Computed values

near-interfacial V_O defect with one N atom added, a-HfO2 on a-SiO2, 1.2 Å into the amorphous HfO2 from interface 1 | HISS (remark: one site in one model; shallow levels aren't counted; the passivant doesn't stay bonded at the defect; includes a wider rearrangement of the stack; a more oxidized form may be more stable) | stable defect charge at EF − EV = 0, with EV that of a-HfO2 5 e | equilibrium defect charge in the n-type limit, EF = EC of amorphous HfO2 -1 e
O interstitial near the amorphous HfO2/amorphous Al2O3 interface, 3.2 Å into the amorphous HfO2 from interface 2, bonded to 1 Al + 1 Hf + 1 O at charge +2, bonded to 1 Al + 2 Hf at charge -2 | TASK (remark: one site in one model; shallow levels aren't counted; its depth differs with its charge) | stable defect charge at EF − EV = 0, with EV that of a-HfO2 1 e | equilibrium defect charge in the n-type limit, EF = EC of amorphous HfO2 -2 e